First-principles data

[HSE] magnesium aluminate spinel (Fd-3m), interstitial chromium (remark: a lower state may be missing; less sure for a partly filled d or f shell; the host's gap may be too narrow; this method missed its lab check): charge-state transition level (3+/2+) referenced to the VBM = 3.71 eV, charge-state transition level (3+/2+) under the CBM = 3.47 eV, charge-state transition level (2+/1+) referenced to the VBM = 5.11 eV, charge-state transition level (2+/1+) under the CBM = 2.07 eV, charge-state transition level (1+/0) referenced to the VBM = 6.56 eV, charge-state transition level (1+/0) under the CBM = 0.62 eV
[r²SCAN+rVV10] atomic F adsorbed on amorphous SiO2 with 4.1 Si-CH3 per nm², surface concentration 0.69E14 cm-2 (remark: one small patch, and a learned potential made the glass; at best metastable, as a reacted form is lower in r2SCAN+rVV10): Q_Bader(adsorbate), net = -0.86 e, vacuum energy level shift on adsorption = 0.12 eV, absolute Hirshfeld spin moment of the adsorbate = 0.01 μB
[ωB97M-V//r²SCAN+rVV10] TaBr5 bound to hydroxylated α-Al2O3(0001), areal density of bridging OH 15.3/nm², coverage 0.73 per nm², reacted: TaOHBr5 (with OH from the surface, unbound) (remark: not checked against measurements; other products may be lower): adsorption energy with surface reaction, referenced to the gas-phase molecule (exothermic negative) = -1.41 eV
[LAK on r²SCAN geometries] a-InGaO (In:Ga = 1:1), O atom (bonded to 3 In and 1 Ga; 3.61 Å from the defect) at interstitial H (charge +1; as a hydroxyl; nearest metals Ga at 2.4 Å, In at 2.6 Å, In at 2.6 Å, In at 2.9 Å and In at 3.2 Å) (remark: such values missed their lab check; a learned potential made the glass): electric quadrupole coupling constant C_Q of the O-17 nucleus = 1.49 MHz
[r²SCAN] amorphous mixed oxide of indium, gallium and zinc in the atomic proportions 1:4:1, Ga atom (bonded to 4 O; 3.88 Å from the defect) at interstitial H (charge +1; as a hydroxyl; nearest metals In at 2.5 Å, In at 2.7 Å, Ga at 3.0 Å, In at 3.2 Å and In at 3.3 Å) (remark: not checked against measurements; a learned potential made the glass; without the cell's charged background, about 0.2 eV higher per unit of positive charge; with the core hole its sign may differ): Ga 1s binding energy shift in the initial-state approximation, relative to the Ga mean in the pristine film = 0.19 eV, initial-state Ga 1s core-level shift (CLS) from the same atom's binding energy in the pristine structure = 0.01 eV
[HSE] vacant O site in amorphous In–Ga–Zn oxide (In:Ga:Zn = 2:1:2), average of 3 O sites with 3 nearest-neighbor In (remark: a learned potential made the glass; not checked against measurements): lowest single-hop barrier, charge +2, vacancy moving = 0.46 eV
[LC-ωPBE-D3(BJ)/SMD//B3LYP-D4] acid hydrolysis of the Ge–O bond in the SiGe cluster model GeH2(SiH3)-OH by aqueous H3O⁺, associative attack at 1 molar etchant, with 3 more water molecules included explicitly (remark: this method missed its lab check; no saddle was found, so a constrained structure stands in for it): ΔG(isolated reactants → transition state 2) for cleavage of the Ge–O bond at 25 °C = 32.3 kJ/mol
[PBE0-D3(BJ)//ωB97X-D3(BJ)] PbCl⁺ formation from gas-phase PbCl2 (e⁻ + PbCl2 → PbCl⁺ + Cl + 2e⁻) (remark: not checked against measurements): thermochemical threshold at 0 K = 10.83 eV
[PBEsol on r²SCAN geometries] tungsten (Im-3m), ruthenium substitutional (remark: not checked against measurements): Ru defect formation energy (reference: elemental bulk Ru) = 0.86 eV
[PBE0-D3(BJ)] gaseous SiF3Cl: Si-F bond length (central atom to ligand) = 1.566 Å, Si-Cl bond length (central atom to ligand) = 2.000 Å, partial charge on the central Si from IAO population analysis = 1.92 e, Bader partial charge on the Si centre = 3.26 e
[ωB97M-V//ωB97X-D3(BJ)] the gas-phase dissociation COBr2⁺ (in loosely held pieces) → CBr2 + O⁺ (remark: not checked against measurements; unsure, as CCSD(T) disagrees): reaction energy for dissociation at 0 K = 10.70 eV
[HSE06 ΔSCF on r²SCAN+rVV10 geometries] hydroxylated monoclinic HfO2 (-111) facet with 2.3 terminal OH and 2.3 μ-OH groups per nm², C atom (in C13H17Hf; bonded to H, 2 C and Hf; one of 8 alike) of the adsorbed product of the step O-H* + Hf(MeCp)2Me(OMe) → O-Hf(MeCp)2Me* + MeOH, areal coverage of 0.76 per square nanometer (remark: not checked against measurements; the product may have lower forms): core-level C 1s binding-energy shift (relative to C bonded to H, 2 C and Hf in gaseous Hf(MeCp)2Me(OMe), 1.42, 1.42 and 2.50 Å from its heavy neighbours) = -0.25 eV
[RPBE on rescaled rev-vdW-DF2 geometries] Ge_Si in NbSi2(10-12) (Si termination, depth 4.1 Å) (remark: the same calculation in rev-vdW-DF2 missed its lab check on pure metals): substitution energy E_sub (Ge on the Si site, elemental solid reference states) = 0.46 eV
[r²SCAN+rVV10//rev-vdW-DF2] adsorbed CH3CNC on Ru(0001) (remark: the same calculation in rev-vdW-DF2 missed its lab check): formation energy E_f with respect to gaseous CH4, NH3 and H2 = 3.67 eV
[r²SCAN+rVV10] W(NtBu)2(NMe2)2 adsorbed on hydroxylated hexagonal La2O3(0001), with 10.0 OH per nm², adsorbed without dissociation, 0.83/nm² (remark: one of several forms of this termination; the surface is metastable, as it has a lower form; a bond of the surface opens): shortest W(adsorbate)-O(surface) bond length = 2.13 Å, smallest H-acceptor separation among surface-donated O-H···N hydrogen bonds = 1.77 Å, largest change in W-N bond length on adsorption = 0.133 Å, largest change in C-N bond length on adsorption = 0.019 Å
[r²SCAN on r²SCAN+rVV10 geometries] Ta-doped 2H-MoTe2 (P63/mmc, 12.5% of Mo sites substituted, 1.6×10²¹ cm⁻³), layered bulk, neutral dopants in a periodic supercell, undoped r2SCAN+rVV10 lattice parameters, without SOC (remark: the same calculation in HSE06 missed its lab check; the band is ill-defined at some k-points; the sampled k-points may miss some valleys): hole optical effective mass = 1.51 m_0, unscreened plasma energy ħω_p = 1.22 eV
[unimolecular rate theory on PBE0-D3(BJ)] gaseous ZrF4, 10 Pa in N2 carrier gas at 100 Pa (remark: the same calculation in ωB97M-V missed its lab check on main-group rates; faster routes may be missing): log10(k_max / s⁻¹) for total one-step unimolecular decomposition at 100 °C, with k_max an upper bound = -71.9, log10(k_max / s⁻¹) for total one-step unimolecular decomposition at 200 °C, with k_max an upper bound = -52.9, log10(k_max / s⁻¹) for total one-step unimolecular decomposition at 300 °C, with k_max an upper bound = -40.7, log10(k_max / s⁻¹) for total one-step unimolecular decomposition at 400 °C, with k_max an upper bound = -32.3
[HSE06 on r²SCAN geometries (VASP)] silicon (Fd-3m), Pb on Si's site at the extrinsic stacking fault on (111), 0 charge state, referenced to the corresponding site in the bulk (remark: not checked against measurements): E_seg (cubic stacking, 1.2 Å from the fault midplane) = -0.004 eV, site energy ΔE in a hexagonal (ABA) stacking environment, 2.0 Å from the central plane of the planar defect = -0.066 eV, site energy ΔE in a hexagonal (ABA) stacking environment, 4.3 Å from the central plane of the planar defect = -0.068 eV
[r²SCAN] beta-gallium oxide, carbon substituting for oxygen complexed with interstitial hydrogen, charge -1, at a 3-fold site of O, Cs symmetry, local vibrational mode: the 4th highest of 4, mainly a stretch of Ga-C (remark: its lab check passed, but had no case like this; may lie within the host's longitudinal optical band): harmonic vibrational frequency = 830 cm-1
[ωB97M-V//ωB97X-D3(BJ)] gas-phase dissociation iBu⁻ → CH3CH(CH)CH3⁻ + H, parent molecule: isobutyl radical (remark: not checked against measurements): reaction energy for dissociation at 0 K = 4.04 eV
[harmonic transition-state theory on RPBE//rev-vdW-DF2] dissociation of adsorbed CH3CHCHC into adsorbed CH2CHCHC and adsorbed H on the Ru/Si-terminated (110) surface of CsCl-type RuSi: log10 of the forward rate constant in s⁻¹ at 200 °C = 3.7, log10 of the forward rate constant in s⁻¹ at 300 °C = 5.3, log10 of the forward rate constant in s⁻¹ at 400 °C = 6.5, 300 °C reverse rate constant per site at unit coverages, log10(k/s⁻¹) = 10.4
[r²SCAN with HSE06 band edges] monoclinic zirconia, rhenium substituting for zirconium (remark: spin-orbit coupling matters here, and is left out; less sure for a partly filled d or f shell; the host's gap may be too narrow): charge-state transition level (0/1−) referenced to the VBM = 4.49 eV, charge-state transition level (0/1−) under the CBM = 0.72 eV
[DFT-LDA] wurtzite GaN with Lu on 16.7% of the cation sites, (0001) film at -1% biaxial strain, one quasi-random Ga40Lu8N48 cell, uniform polarization reversal through the layered hexagonal structure (remark: not checked against measurements): energy barrier for polarization reversal = 507.0 meV per formula unit, energy of the switched state referenced to the as-built state, dopants staying on the same sites = 1.9 meV per formula unit, c-axis spontaneous polarization, half the polarization change on switching = 130.3 μC cm⁻²
[HSE06 on r²SCAN+rVV10 geometries] Sr-substituted rocksalt MgO (4 Sr_Mg per 16-f.u. cell), P1, one SQS, σ_ij = 0 (remark: not checked against measurements): computed E_g = 4.89 eV
[DD-RSH-CAM] zinc selenide, interstitial boron (remark: a lower state may be missing; this method missed its lab check on levels): zero-phonon energy for hole capture at a centre of charge 0 = 2.37 eV, lattice relaxation energy for hole capture by the 0 charge state = 1.15 eV, PL peak position for radiative hole capture by the 0 charge state = 1.22 eV, full width at half maximum of the emission band at 300 K for hole capture at charge 0 = 0.61 eV
[ωB97M-V/C-PCM//B3LYP-D4] aqueous reaction H3PO4 + Nb(O)(OH)2(NHNb(O)(OH)2) → P(O)(OH)2(ONb(O)(OH)2) + Nb(O)(OH)2(NH2), 1 M in pure H2O, no dissociation, no explicit solvent waters (remark: checked against only a few measurements): Gibbs free energy of reaction at 25 °C = -50.2 kJ/mol
[binary-encounter-Bethe (BEB) theory on Hartree-Fock orbitals with an ωB97M-V threshold] gaseous Si(NH2)(NMe2)2, name: amidobis(dimethylamido)silicon (remark: not checked against measurements): Maxwellian-averaged ionization rate coefficient at an electron temperature of 2 eV = 1.2e-15 m³/s, Maxwellian-averaged ionization rate coefficient at an electron temperature of 3 eV = 6.2e-15 m³/s, Maxwellian-averaged ionization rate coefficient at an electron temperature of 5 eV = 3.2e-14 m³/s, Maxwellian-averaged ionization rate coefficient at an electron temperature of 10 eV = 1.5e-13 m³/s
[HSE06 ΔSCF on r²SCAN geometries] amorphous InGaZnO4 (cooled at 270 K/ps), Zn atom (neighbours O at 1.89, 1.90, 2.02 and 2.10 Å; nearest metal Ga at 2.73 Å; 2.56 Å from the defect) at interstitial H (charge +1; as a hydroxyl; nearest metals Ga at 2.4 Å, Zn at 2.4 Å, Zn at 2.6 Å, Zn at 2.9 Å and Zn at 3.2 Å) (remark: not checked against measurements; a learned potential made the glass; without the cell's charged background, about 0.2 eV higher per unit of positive charge): core-electron binding energy shift ΔCEBE of Zn 2p from the Zn mean in the defect-free film = 0.24 eV
[RPBE//rev-vdW-DF2] adsorbed CHCHC on Pt(111) (remark: the same calculation in rev-vdW-DF2 missed its lab check): formation energy relative to CH4(g) and H2(g) = 4.58 eV
[a mean-field microkinetic model on optB88-vdW//rev-vdW-DF2 (worse than guessing on published processes)] thermal-mode ALD Co on Co(0001) (precursor: CoCl2, co-reactant: H2), doses: 10 Pa for 2 s then 100 Pa for 10 s, with 5 s purges (remark: this model missed its lab check; growth may be false or begin too cold, as the functionals may put it too far downhill; no growth of Co, with solid CoCl2 favoured; that may be false, as this functional puts deposition too far uphill): net Co GPC at 100 °C = 0.00 atoms/nm²
[B3LYP-D4/C-PCM] second transition state in the aqueous cleavage of the Si-N bond of Si(OSiH3)3-NHSiH3 (a cluster model of silicon oxynitride) by acid hydrolysis with H3O⁺, 3 further explicit waters, etchant at 1 mol/L, associative path; at this point: Si-N breaks and H transfer: interatomic distance r(Si-N) for the bond to the departing group = 2.519 Å, imaginary frequency magnitude = 164 cm-1
[r²SCAN ΔSCF on HSE06 geometries] epitaxial Al0.25Ga0.75N constrained to the in-plane lattice of its GaN(0001) substrate, N atom (bonded to 1 Al at 1.91 Å and 3 Ga at 1.95 to 1.96 Å; 3.9 Å from the defect's centre; 3.5 Å into the Al0.25Ga0.75N from the interface at the Ga face (0001) of GaN) at interstitial H (charge -1; 2.3 Å into the Al0.25Ga0.75N from the interface at the Ga face (0001) of GaN) in a stack (remark: atoms' shifts narrowly missed their lab check; one small model of the interface; the alloy is an ordered stand-in; includes this model's interface dipole): N 1s XPS peak shift towards higher binding energy from the mean peak position inside defect-free GaN = -0.35 eV